Calculated properties

With r²SCAN, we obtain for tetragonal CaAl2Te4 (I422) (+3% (110) biaxial strain) an electron effective mass of 0.32 m_e.

With LDA+U, we obtain for hexagonal RbCoO2 (P63/mmc) an electron effective mass of 1.20 m_e.

With r2SCAN+D3(BJ), we obtain for rhombohedral TiPt2S6 (R-3) (P = 3 GPa) an electron effective mass of 1.07 m_e.

With HLE16, we obtain for trigonal RbMgCrBr6 (P312) (remark: doubtful) an electron effective mass of 8.54 m_e.

With LDA, we obtain for CH3N3O2S (P-1) (+3% uniaxial strain along [001]) an electron effective mass of 7.34 m_e.

Calculations on tetragonal Hg3Zn2S5 (I-4m2) (uniaxial strain ε = -0.5% along [001]) with GGA-PBEsol (remark: doubtful: the gap is so narrow that the bands may be inverted) yield an electron effective mass of 0.04 m_e.

With r²SCAN, we obtain for baddeleyite TiO2 (ε = +3% along [010], all other strain components zero) an electron effective mass of 1.78 m_e. In experiments on unstrained TiO2 (anatase, I41/amd), the electron mass is 1 m_e (approximate).

With r2SCAN+D3(BJ), we obtain for hexagonal W2MoSe6 (P-6m2) (remark: doubtful) an electron effective mass of 0.60 m_e.

Calculations on orthorhombic CaAu2GeS2Se2 (P21212) with GGA-PBEsol yield an electron effective mass of 0.64 m_e.

Calculations on monoclinic SrBiO3 (-1.5% (010) biaxial strain) with r²SCAN yield an electron effective mass of 0.37 m_e.

Calculations on rhombohedral CdAl4Sb4Se (R3m) with TASK yield an electron effective mass of 0.21 m_e.

With HSE, we obtain for orthorhombic B6AlPSb6 (Imm2) an electron effective mass of 0.32 m_e.

Calculations on C2N2S (Cmce) with r2SCAN+D4 yield an electron effective mass of 1.45 m_e.

Calculations on hexagonal AlB5N4P2 (P-6m2) with rVV10 yield an electron effective mass of 0.42 m_e.

With PBEsol+D3(BJ), we obtain for rhombohedral Au3NO3Se (R3c) an electron effective mass of 0.77 m_e.

Calculations on RbIn2TlSe4 (P-6m2) with r²SCAN yield an electron effective mass of 0.31 m_e.

With rSCAN, we obtain for KBaP (F-43m) (+2.4% biaxial strain in the (110) plane) an electron effective mass of 0.26 m_e.

With HSE, we obtain for triclinic Si3Ge5O16 (P1) (P = 3 GPa) an electron effective mass of 0.45 m_e.

Calculations on monoclinic C2F4 (P21/c) (P = 2 GPa) with r2SCAN+D3(BJ) yield an electron effective mass of 1.92 m_e.

With HSE06+D3(BJ), we obtain for orthorhombic C4H6I2N2Zn (Cmcm) (P = 8 GPa) an electron effective mass of 1.03 m_e.

Calculations on Mg2PbCl6 (P-31m) with HSE yield an electron effective mass of 0.85 m_e.

With r²SCAN, we obtain for orthorhombic In4GaScAs6 (Pmm2) an electron effective mass of 0.09 m_e.

Calculations on monoclinic AlBr2I (C2/m) with r²SCAN yield an electron effective mass of 1.05 m_e.

With optB88-vdW, we obtain for trigonal BiFe2F9 (P321) (remark: not the ground state; doubtful) an electron effective mass of 5.69 m_e.